Crystal & Space group & System & Functional & Remark & Result \\
\hline
GaInAsBi & R3m & - & PET-OMAD-S (machine-learned potential) & - & G_VRH 20.27 GPa; modulus of elasticity (Hill average) 52.95 GPa; single-crystal elastic constant C11 77.55 GPa; single-crystal elastic constant C12 32.53 GPa; single-crystal elastic constant C13 26.24 GPa; single-crystal elastic constant C33 84.44 GPa \\
LiBiTi2O6 & R3, rhombohedral & -2% biaxial strain parallel to (0001) & r²SCAN & doubtful & hole effective mass (harmonic mean over directions) 2.010 m0 \\